low-density amorphous structure of InGaZnO$_4$ at 4.75 grams per cubic centimetre, O atom (bonded to 1 Ga and 3 Zn; 3.85 Å from the defect) at an O vacancy holding two H (charge +2; as one H on metal and a hydroxyl; the missing O was bonded to 2 In and 1 Ga; nearest metals Ga at 1.7 Å, In at 2.0 Å, In at 2.4 Å, Ga at 3.3 Å and Zn at 3.8 Å) by r2SCAN meta-GGA (remark: not checked against measurements; a learned potential made the glass; without the cell's charged background, about 0.2 eV higher per unit of positive charge; with the core hole its sign may differ) => O 1s binding energy shift in the initial-state approximation, relative to the O mean in the pristine film 0.37 eV, initial-state O 1s core-level binding energy shift relative to the same atom in the defect-free structure 0.22 eV